Relaxed structures from a DFT study of interstitial O near the interface of Al2O3 on Si(001)

They can include metastable forms and reference structures, such as a clean host or a free molecule. Learned potentials proposed many of the starting structures, and made any amorphous part.

A periodic cell (Al54H4O94Si104, charge -2), relaxed in r2SCAN:
256
Lattice="10.8885 0 0 0 10.8885 0 0.0498 0.3116 31.9149" pbc="T T T"
O 3.99 7.107 0.057
Si 8.358 2.508 0.53
Si 2.759 3.183 0.515
Si 5.07 5.96 0.529
Si 5.987 10.463 0.508
Si 10.701 0.427 0.668
Si 3.029 8.275 0.696
Si 7.693 8.817 0.69
Si 10.487 5.815 0.783
O 9.292 6.716 1.473
Si 1.455 1.645 1.845
Si 1.39 7.002 1.817
Si 6.825 1.37 1.858
Si 9.559 4.002 1.89
Si 6.663 7.076 1.863
Si 9.492 9.716 1.907
Si 4.131 4.346 1.973
Si 4.272 9.724 1.992
Si 8.409 5.845 2.81
Si 2.84 0.255 3.183
Si 5.589 2.947 3.195
Si 0.077 8.383 3.211
Si 8.205 0.178 3.342
Si 0.052 2.824 3.321
Si 2.705 5.666 3.275
Si 5.457 8.333 3.41
Si 6.991 4.412 4.45
Si 9.57 6.997 4.548
Si 1.436 9.771 4.543
Si 4.185 1.606 4.565
Si 1.379 4.276 4.628
Si 9.561 1.531 4.693
Si 4.069 6.969 4.686
Si 6.873 9.678 4.699
Si 8.178 2.975 5.93
Si 5.514 5.577 5.913
Si 0.068 0.166 5.977
Si 5.491 0.207 5.975
Si 2.781 2.913 5.951
Si 0.015 5.646 5.959
Si 8.243 8.306 5.997
Si 2.733 8.386 5.971
Si 1.418 1.543 7.327
Si 6.866 1.574 7.322
Si 4.143 4.272 7.306
Si 9.562 4.271 7.327
Si 1.39 7.003 7.329
Si 6.836 6.952 7.32
Si 4.12 9.718 7.329
Si 9.601 9.693 7.333
Si 2.758 0.171 8.697
Si 8.233 0.182 8.671
Si 0.038 2.9 8.682
Si 5.481 2.916 8.678
Si 2.78 5.628 8.664
Si 8.208 5.619 8.696
Si 0.047 8.349 8.707
Si 5.489 8.339 8.677
Si 4.129 1.538 10.023
Si 1.41 4.266 10.023
Si 9.563 7.002 10.047
Si 6.873 9.698 10.029
Si 9.575 1.532 10.074
Si 6.852 4.254 10.054
Si 4.139 6.969 10.056
Si 1.397 9.7 10.08
Si 5.524 0.201 11.358
Si 2.752 2.874 11.376
Si 8.178 2.878 11.43
Si 0.043 5.636 11.367
Si 5.539 5.633 11.431
Si 2.764 8.318 11.412
Si 8.212 8.342 11.432
Si 0.031 0.161 11.464
Si 4.173 4.193 12.691
Si 9.541 4.307 12.704
Si 4.186 9.708 12.67
Si 1.409 1.539 12.798
Si 6.833 1.502 12.834
Si 1.385 6.953 12.775
Si 6.906 6.982 12.849
Si 9.526 9.699 12.846
Si 2.827 5.534 13.999
Si 10.843 2.952 14.051
Si 5.529 8.436 14.099
Si 2.858 11.012 14.061
Si 5.455 2.875 14.175
Si 8.272 5.58 14.227
Si 10.884 8.293 14.164
Si 8.149 0.158 14.273
Si 4.156 6.98 15.257
Si 1.447 4.201 15.352
Si 1.446 9.687 15.371
Si 9.5 1.663 15.519
Si 4.101 1.486 15.573
Si 6.838 4.197 15.555
Si 9.601 6.953 15.674
Si 6.764 9.693 15.72
Si 0.465 0.617 16.411
Si 2.156 2.301 16.579
Si 5.689 5.909 16.648
Si 2.682 8.145 16.616
Si 0.524 5.815 16.739
Si 7.977 8.103 17.018
Si 5.588 0.436 17.113
Si 7.967 2.718 17.062
O 1.576 7.027 17.151
O 6.854 6.911 17.285
O 6.965 1.382 17.529
H 0.148 0.335 17.841
H 4.895 5.374 17.772
O 3.607 8.71 17.804
O 2.168 2.368 18.244
O 0.442 5.037 18.176
O 8.531 8.748 18.382
O 8.337 3.32 18.492
O 5.187 0.372 18.754
Al 1.604 0.85 19.282
Al 1.004 3.629 19.266
O 1.495 10.025 19.273
Al 7.019 0.855 19.434
Al 3.748 8.238 19.458
O 8.779 0.575 19.61
O 5.444 7.582 19.61
O 0.329 2.033 19.704
O 2.444 4.656 19.651
Al 1.145 6.049 19.745
O 5.359 4.696 19.828
O 7.925 5.564 19.877
Al 8.651 9.584 19.941
O 2.253 7.462 19.993
Al 6.261 6.11 20.06
O 10.693 7.219 20.078
Al 7.695 3.733 20.178
O 6.6 2.286 20.32
O 6.918 10.114 20.312
Al 0.864 8.777 20.356
Al 4.414 11.086 20.446
O 2.869 1.043 20.523
O 0.144 4.721 20.515
Al 3.872 4.407 20.607
Al 9.829 1.54 20.654
Al 9.169 6.542 20.727
O 4.285 9.381 20.7
O 10.178 9.614 20.805
Al 6.028 8.676 20.978
O 8.116 8.05 21.087
O 9.103 3.078 21.196
O 4.124 3.001 21.648
O 6.135 6.59 21.797
O 5.27 0.703 21.915
Al 2.707 1.964 22.04
O 3.432 5.492 22.023
O 10.589 0.881 22.075
Al 5.86 2.482 22.088
O 6.958 4.027 22.06
O 1.378 9.187 22.117
O 1.49 3.253 22.221
Al 10.539 4.348 22.166
O 9.118 5.619 22.267
Al 10.616 9.98 22.531
O 6.226 9.105 22.732
Al 4.694 6.43 22.775
O 7.41 1.632 22.9
Al 8.22 8.383 22.892
Al 6.7 10.898 22.893
Al 8.358 3.091 22.995
Al 2.208 4.657 23.01
Al 7.255 5.53 23.127
O 0.749 5.605 23.062
O 10.011 8.254 23.187
O 8.377 10.165 23.211
O 2.068 0.963 23.317
O 4 7.916 23.26
Al 2.447 8.722 23.398
O 10.104 3.103 23.492
Al 0.328 1.657 23.638
O 5.369 2.723 23.971
O 5.515 5.516 23.993
Al 10.916 6.955 23.986
O 7.655 7.113 23.978
O 7.985 4.308 24.335
Al 4.996 9.167 24.258
O 10.698 10.783 24.269
O 3.014 4.012 24.403
O 5.813 10.796 24.5
O 1.488 7.824 24.59
O 3.255 9.809 24.57
Al 4.764 4.168 24.744
Al 9.074 10.463 24.839
Al 2.213 0.4 25.064
Al 5.138 1.397 25.076
O 1.027 1.955 25.377
O 10.256 6.124 25.381
O 3.493 1.512 25.568
Al 8.875 5.048 25.632
O 5.665 8.248 25.641
Al 7.364 7.651 25.675
O 8.509 9.03 25.681
Al 2.306 3.101 25.89
O 8.522 0.608 26.164
Al 1.965 8.339 26.256
O 1.817 4.883 26.438
O 1.491 10.14 26.405
O 4.513 4.372 26.501
O 7.7 6.065 26.461
O 5.875 2.008 26.573
O 3.432 7.358 26.811
O 9.883 4.225 26.866
Al 0.309 5.654 26.967
Al 3.292 5.592 27.133
Al 7.348 1.359 27.2
O 0.757 7.455 27.195
Al 5.137 8.062 27.427
Al 8.215 9.731 27.363
O 2.855 2.777 27.601
O 7.237 8.264 27.644
Al 4.708 2.852 27.692
Al 0.443 10.838 27.702
O 9.947 9.7 27.898
Al 9.695 2.953 28.023
O 7.975 2.636 28.183
Al 7.588 6.572 28.193
O 7.053 10.863 28.223
O 10.587 1.464 28.329
O 5.662 6.541 28.314
O 4.678 9.409 28.366
Al 10.62 8.111 28.485
O 9.389 6.898 28.559
O 4.453 1.34 28.816
O 0.556 5.281 28.776
Al 2.707 1.597 28.896
O 3.291 5.246 28.917
O 1.818 10.962 28.888
O 5.597 3.773 28.963
Al 5.434 10.739 29.134
O 7.959 5.192 29.29
Al 4.99 5.387 29.449
Al 7.269 3.615 29.531
Al 9.79 5.405 29.622
O 9.941 3.501 29.693
Al 1.839 4.517 29.734
O 0.603 8.602 29.833
O 1.64 2.663 29.871
Al 10.863 2.02 30.156
Al 1.44 9.961 30.333
O 5.697 10.904 30.846
O 0.409 0.397 31.02
O 7.532 3.135 31.143
O 5.543 5.569 31.055
O 10.309 6.035 31.124
H 8.145 8.746 31.214
O 2.114 4.624 31.462
O 2.645 9.638 31.47
H 3.699 2.577 31.64
O 9.748 1.909 31.826

A periodic cell (Al54H4O94Si104, charge -2), relaxed in r2SCAN:
256
Lattice="10.8885 0 0 0 10.8885 0 0.0498 0.3116 31.9149" pbc="T T T"
O 4.171 7.164 0.043
Si 8.365 2.593 0.543
Si 2.776 3.19 0.515
Si 5.178 5.957 0.532
Si 5.972 10.446 0.508
Si 10.705 0.51 0.682
Si 3.122 8.266 0.668
Si 7.718 8.842 0.681
Si 10.574 5.928 0.767
O 9.792 7.241 1.382
Si 6.851 1.366 1.841
Si 1.584 6.894 1.783
Si 1.468 1.672 1.867
Si 9.49 4.189 1.905
Si 6.816 7.031 1.875
Si 9.444 9.857 1.89
Si 4.171 4.346 1.96
Si 4.268 9.741 2.007
Si 10.688 8.073 2.742
Si 2.743 0.175 3.224
Si 5.516 2.844 3.164
Si 8.128 5.58 3.228
Si 0.021 2.91 3.274
Si 2.794 5.63 3.324
Si 8.189 0.226 3.385
Si 5.507 8.313 3.365
Si 1.256 9.586 4.406
Si 9.556 6.97 4.526
Si 4.116 1.534 4.566
Si 6.804 4.221 4.59
Si 1.387 4.276 4.63
Si 9.591 1.566 4.684
Si 4.108 6.997 4.694
Si 6.87 9.676 4.697
Si 0.091 0.126 5.909
Si 2.691 8.406 5.911
Si 5.467 0.18 5.976
Si 2.761 2.887 5.954
Si 8.198 2.927 5.99
Si 5.474 5.593 5.979
Si 0.022 5.652 5.951
Si 8.255 8.308 5.982
Si 1.396 1.507 7.309
Si 6.843 1.539 7.339
Si 4.108 4.248 7.327
Si 9.569 4.284 7.336
Si 1.401 7.008 7.311
Si 6.859 6.954 7.329
Si 4.088 9.692 7.315
Si 9.605 9.707 7.311
Si 2.749 0.16 8.69
Si 8.228 0.162 8.675
Si 0.034 2.882 8.672
Si 5.472 2.905 8.686
Si 2.759 5.623 8.671
Si 8.214 5.619 8.711
Si 5.477 8.331 8.666
Si 0.047 8.353 8.687
Si 4.117 1.526 10.024
Si 1.396 4.253 10.023
Si 9.57 7.01 10.045
Si 6.86 9.684 10.028
Si 9.566 1.525 10.071
Si 6.848 4.248 10.055
Si 4.134 6.959 10.053
Si 1.391 9.694 10.077
Si 5.516 0.193 11.358
Si 2.744 2.867 11.376
Si 8.172 2.871 11.43
Si 0.038 5.633 11.366
Si 5.533 5.627 11.431
Si 2.758 8.312 11.409
Si 8.207 8.338 11.432
Si 0.024 0.155 11.462
Si 4.166 4.187 12.69
Si 9.534 4.304 12.702
Si 4.178 9.702 12.67
Si 1.401 1.533 12.798
Si 6.826 1.495 12.833
Si 1.382 6.947 12.775
Si 6.901 6.977 12.848
Si 9.519 9.696 12.846
Si 10.836 2.95 14.049
Si 2.822 5.529 14
Si 5.523 8.432 14.099
Si 2.851 11.007 14.062
Si 5.449 2.869 14.174
Si 8.266 5.576 14.227
Si 10.878 8.289 14.162
Si 8.143 0.155 14.274
Si 4.151 6.975 15.258
Si 1.44 4.197 15.352
Si 1.438 9.682 15.371
Si 9.494 1.661 15.519
Si 4.095 1.482 15.574
Si 6.831 4.193 15.552
Si 9.595 6.95 15.674
Si 6.758 9.689 15.721
Si 0.457 0.611 16.414
Si 2.148 2.296 16.578
Si 5.684 5.905 16.649
Si 2.676 8.142 16.616
Si 0.518 5.811 16.739
Si 7.971 8.1 17.019
Si 5.582 0.433 17.114
Si 7.961 2.716 17.061
O 1.571 7.022 17.153
O 6.849 6.906 17.286
O 6.959 1.38 17.529
H 0.138 0.331 17.844
H 4.889 5.369 17.771
O 3.601 8.709 17.802
O 2.163 2.366 18.243
O 0.435 5.035 18.177
O 8.525 8.747 18.383
O 8.329 3.321 18.49
O 5.182 0.372 18.756
Al 1.6 0.852 19.283
Al 1 3.631 19.266
O 1.495 10.027 19.275
Al 7.014 0.857 19.435
Al 3.744 8.241 19.458
O 8.775 0.577 19.61
O 2.442 4.657 19.648
O 5.441 7.587 19.608
O 0.325 2.035 19.705
Al 1.142 6.051 19.744
O 5.357 4.699 19.83
O 7.922 5.568 19.877
Al 8.648 9.587 19.941
O 2.25 7.464 19.994
Al 6.257 6.115 20.058
O 10.69 7.221 20.077
Al 7.689 3.736 20.177
O 6.595 2.289 20.32
O 6.914 10.117 20.314
Al 4.409 0.2 20.448
Al 0.861 8.779 20.357
O 2.865 1.047 20.524
O 0.144 4.723 20.518
Al 3.869 4.411 20.608
Al 9.824 1.544 20.654
Al 9.165 6.546 20.726
O 4.281 9.383 20.701
O 10.175 9.617 20.804
Al 6.024 8.678 20.979
O 8.114 8.053 21.087
O 9.097 3.081 21.194
O 4.121 3.005 21.648
O 6.13 6.597 21.795
O 5.266 0.706 21.915
Al 2.705 1.968 22.042
O 3.428 5.497 22.023
O 10.586 0.885 22.075
Al 5.856 2.486 22.089
O 6.954 4.031 22.061
O 1.375 9.19 22.119
O 1.487 3.256 22.226
Al 10.535 4.355 22.168
O 9.114 5.623 22.265
Al 10.613 9.985 22.531
O 6.223 9.109 22.733
Al 4.689 6.435 22.775
O 7.405 1.637 22.901
Al 8.219 8.389 22.892
Al 6.697 10.903 22.893
Al 8.354 3.096 22.994
Al 2.204 4.663 23.012
Al 7.252 5.535 23.127
O 0.745 5.611 23.066
O 10.009 8.26 23.188
O 8.375 10.171 23.211
O 2.066 0.965 23.318
O 3.995 7.921 23.262
Al 2.443 8.729 23.402
O 10.099 3.108 23.491
Al 0.326 1.665 23.636
O 5.364 2.729 23.97
O 5.512 5.521 23.992
Al 10.916 6.963 23.99
O 7.653 7.117 23.976
O 7.986 4.314 24.335
Al 4.993 9.172 24.259
O 10.697 10.788 24.27
O 3.008 4.023 24.408
O 5.809 10.801 24.5
O 1.485 7.833 24.596
O 3.251 9.814 24.577
Al 4.76 4.174 24.745
Al 9.072 10.469 24.839
Al 2.207 0.408 25.067
Al 5.133 1.402 25.074
O 1.024 1.965 25.374
O 10.256 6.138 25.388
O 3.489 1.52 25.568
Al 8.877 5.057 25.631
O 5.663 8.252 25.64
Al 7.362 7.657 25.672
O 8.505 9.037 25.68
Al 2.301 3.11 25.893
O 8.519 0.615 26.163
Al 1.967 8.35 26.262
O 1.814 4.892 26.45
O 1.491 10.152 26.414
O 4.509 4.375 26.502
O 7.696 6.07 26.457
O 5.869 2.01 26.572
O 3.433 7.363 26.811
O 9.885 4.235 26.866
Al 0.308 5.67 26.979
Al 3.295 5.599 27.137
Al 7.342 1.361 27.199
O 0.761 7.471 27.209
Al 5.136 8.065 27.427
Al 8.211 9.735 27.362
O 2.849 2.779 27.603
O 7.235 8.268 27.644
Al 4.702 2.852 27.691
Al 0.44 10.841 27.712
O 9.942 9.706 27.898
Al 9.691 2.954 28.01
O 7.972 2.638 28.179
Al 7.586 6.575 28.188
O 7.049 10.866 28.223
O 10.588 1.472 28.328
O 5.661 6.545 28.316
O 4.674 9.413 28.361
Al 10.613 8.12 28.495
O 9.39 6.899 28.552
O 4.447 1.34 28.814
O 0.56 5.302 28.794
Al 2.701 1.594 28.897
O 3.3 5.252 28.921
O 1.806 10.961 28.909
O 5.596 3.77 28.958
Al 5.428 10.74 29.134
O 7.954 5.196 29.28
Al 7.267 3.619 29.527
Al 5 5.386 29.453
Al 9.783 5.407 29.621
O 9.937 3.513 29.672
Al 1.849 4.52 29.73
O 1.641 2.672 29.868
O 0.562 8.618 29.862
Al 10.863 2.048 30.155
Al 1.416 9.969 30.362
O 5.687 10.905 30.847
O 0.39 0.428 31.036
O 7.535 3.15 31.144
O 5.586 5.536 31.053
O 10.237 6.014 31.152
H 8.157 8.776 31.202
O 2.127 4.623 31.456
O 2.655 9.599 31.45
H 3.707 2.575 31.639
O 9.796 2.034 31.855

A periodic cell (Al54H4O94Si104, charge -2), relaxed in r2SCAN:
256
Lattice="10.8885 0 0 0 10.8885 0 0.0498 0.3116 31.9149" pbc="T T T"
O 1.499 4.25 0.026
Si 4.957 6.014 0.442
Si 7.726 8.95 0.528
Si 5.968 10.539 0.479
Si 8.387 2.595 0.59
Si 0.266 5.269 0.557
Si 10.706 0.439 0.691
Si 2.61 3.2 0.707
Si 2.955 8.264 0.72
Si 6.596 7.231 1.607
Si 6.859 1.382 1.874
Si 1.498 1.51 1.943
Si 1.353 6.958 1.858
Si 9.486 9.708 1.893
Si 9.715 4.041 1.953
Si 4.136 4.387 1.988
O 7.63 6.042 2.037
Si 4.317 9.655 1.979
Si 2.873 0.122 3.243
Si 5.53 2.875 3.189
Si 0.007 8.304 3.213
Si 8.407 5.379 3.321
Si 2.72 5.663 3.336
Si 8.211 0.152 3.364
Si 0.126 2.756 3.381
Si 5.551 8.308 3.405
Si 4.18 1.53 4.616
Si 6.891 4.163 4.644
Si 9.592 6.938 4.644
Si 1.432 9.656 4.573
Si 9.598 1.47 4.726
Si 1.431 4.23 4.687
Si 4.136 6.95 4.696
Si 6.912 9.651 4.744
Si 0.098 0.097 6.002
Si 5.516 0.165 6.018
Si 8.234 2.842 6.048
Si 2.811 2.856 6.001
Si 0.07 5.593 6.025
Si 5.523 5.557 5.983
Si 2.772 8.322 6.002
Si 8.26 8.269 6.051
Si 1.438 1.487 7.362
Si 6.878 1.491 7.413
Si 4.168 4.214 7.359
Si 9.592 4.23 7.385
Si 6.866 6.915 7.378
Si 1.441 6.952 7.386
Si 9.633 9.644 7.38
Si 4.135 9.679 7.366
Si 2.779 0.133 8.729
Si 8.266 0.122 8.724
Si 0.067 2.845 8.713
Si 5.51 2.87 8.725
Si 2.811 5.576 8.708
Si 8.234 5.583 8.736
Si 0.087 8.305 8.737
Si 5.504 8.296 8.705
Si 4.145 1.499 10.063
Si 9.6 1.493 10.113
Si 1.433 4.216 10.059
Si 6.876 4.218 10.091
Si 4.162 6.928 10.091
Si 9.59 6.973 10.079
Si 6.894 9.644 10.065
Si 1.419 9.667 10.117
Si 5.553 0.165 11.368
Si 2.765 2.83 11.398
Si 8.2 2.841 11.446
Si 0.072 5.604 11.375
Si 5.566 5.605 11.448
Si 2.781 8.276 11.424
Si 0.061 0.136 11.487
Si 8.232 8.303 11.451
Si 4.183 4.167 12.694
Si 9.558 4.285 12.709
Si 4.209 9.67 12.67
Si 1.427 1.513 12.833
Si 6.852 1.472 12.847
Si 1.399 6.925 12.793
Si 6.928 6.952 12.87
Si 9.541 9.676 12.86
Si 10.861 2.938 14.041
Si 2.839 5.51 13.991
Si 2.881 10.976 14.04
Si 5.547 8.407 14.09
Si 5.469 2.846 14.157
Si 8.296 5.564 14.22
Si 10.896 8.268 14.157
Si 8.169 0.148 14.279
Si 4.166 6.96 15.252
Si 1.46 4.185 15.351
Si 1.465 9.658 15.355
Si 4.112 1.461 15.544
Si 9.517 1.664 15.522
Si 6.848 4.185 15.523
Si 9.611 6.94 15.683
Si 6.778 9.672 15.709
Si 0.493 0.601 16.383
Si 2.169 2.277 16.529
Si 5.707 5.894 16.625
Si 2.686 8.121 16.599
Si 0.535 5.806 16.73
Si 7.966 2.725 17.022
Si 7.973 8.087 17.02
Si 5.604 0.422 17.06
O 1.595 7.004 17.197
O 6.852 6.89 17.332
O 6.972 1.381 17.512
H 4.908 5.345 17.739
H 0.182 0.315 17.823
O 3.592 8.726 17.788
O 2.197 2.367 18.21
O 0.423 5.042 18.192
O 8.504 8.742 18.407
O 8.281 3.338 18.471
O 5.207 0.37 18.724
Al 1.607 0.853 19.22
Al 1.08 3.625 19.197
O 1.51 10.024 19.295
Al 7.016 0.894 19.377
Al 3.716 8.285 19.442
O 8.78 0.612 19.595
O 2.519 4.68 19.558
O 5.418 7.627 19.605
O 0.35 2.059 19.67
Al 1.165 6.052 19.7
O 5.449 4.691 19.824
O 7.929 5.619 19.849
Al 8.644 9.645 19.921
Al 6.268 6.171 19.99
O 2.249 7.475 20.013
Al 7.616 3.782 20.114
O 10.693 7.209 20.08
O 6.58 2.29 20.314
Al 0.857 8.778 20.347
O 6.91 10.182 20.342
Al 4.433 0.217 20.386
O 2.886 1.057 20.474
Al 3.916 4.428 20.541
Al 9.834 1.614 20.602
O 0.31 4.679 20.563
Al 9.121 6.644 20.681
O 4.276 9.412 20.698
O 10.166 9.625 20.804
Al 6.015 8.726 20.959
O 9.07 3.146 21.149
O 8.076 8.11 21.083
O 4.13 3.04 21.611
O 6.116 6.606 21.768
O 5.208 0.737 21.917
O 10.601 0.938 22.033
Al 2.814 1.896 22.028
Al 5.847 2.501 22.047
O 3.413 5.495 21.979
O 6.928 4.054 22.05
Al 10.43 4.44 22.11
O 1.374 9.212 22.111
O 9.087 5.704 22.219
O 1.525 3.101 22.368
Al 10.643 10.042 22.505
Al 4.656 6.466 22.725
O 6.204 9.134 22.735
O 7.363 1.668 22.902
Al 2.174 4.641 22.94
Al 8.207 8.444 22.877
Al 6.659 10.931 22.884
Al 8.323 3.12 22.953
O 0.72 5.6 23.045
Al 7.221 5.58 23.075
O 9.993 8.306 23.178
O 2.182 0.888 23.318
O 3.979 7.957 23.257
O 8.339 10.214 23.253
O 10.068 3.182 23.43
Al 2.425 8.765 23.4
Al 0.431 1.826 23.482
Al 10.901 6.985 23.929
O 5.29 2.734 23.957
O 5.482 5.578 23.976
O 7.651 7.152 23.952
O 10.746 10.82 24.237
O 7.947 4.353 24.297
Al 4.981 9.177 24.264
O 2.989 4.128 24.399
O 5.726 10.83 24.49
O 1.46 7.837 24.564
Al 4.744 4.21 24.686
O 3.196 9.753 24.723
Al 9.13 10.489 24.831
Al 2.142 0.453 25.074
Al 5.075 1.429 25.079
O 1.04 2.066 25.273
O 10.243 6.161 25.344
Al 8.864 5.065 25.58
Al 7.399 7.683 25.639
O 5.709 8.296 25.643
O 3.446 1.584 25.699
O 8.55 9.053 25.703
Al 2.304 3.179 25.836
O 8.552 0.614 26.187
Al 1.995 8.45 26.181
O 7.724 6.105 26.442
O 1.427 10.232 26.427
O 4.474 4.345 26.469
O 1.833 4.937 26.492
O 5.881 2.031 26.551
O 9.861 4.225 26.802
O 3.462 7.446 26.75
Al 0.275 5.747 26.897
Al 3.364 5.708 27.037
Al 7.354 1.385 27.18
O 0.789 7.527 27.164
Al 5.18 8.116 27.411
Al 8.221 9.761 27.364
O 2.695 2.916 27.728
Al 4.714 2.871 27.659
O 7.249 8.295 27.683
Al 0.401 10.87 27.738
Al 9.669 2.99 27.999
O 9.931 9.729 27.96
O 7.958 2.654 28.194
O 5.651 6.542 28.236
Al 7.615 6.594 28.17
O 7.039 10.898 28.212
O 10.609 1.528 28.326
O 4.683 9.429 28.382
O 9.435 6.895 28.546
Al 10.643 8.136 28.475
O 4.403 1.363 28.726
O 0.513 5.231 28.666
O 3.3 5.284 28.817
Al 2.678 1.553 28.935
O 5.597 3.776 28.944
Al 1.894 4.198 28.914
O 1.789 10.943 28.925
Al 5.432 10.777 29.113
O 7.955 5.231 29.292
Al 4.984 5.403 29.381
Al 7.277 3.646 29.556
Al 9.815 5.415 29.638
O 9.91 3.524 29.68
O 1.633 2.687 29.905
O 0.593 8.572 29.863
Al 10.829 2.076 30.201
Al 1.375 9.957 30.377
O 5.627 11.025 30.825
O 0.352 0.426 31.01
O 5.461 5.585 30.998
H 8.194 8.926 31.044
O 7.571 3.212 31.184
O 10.309 5.975 31.197
H 3.465 2.902 31.521
O 2.54 9.696 31.569
O 9.789 1.987 31.884
O 3.829 7.366 31.872
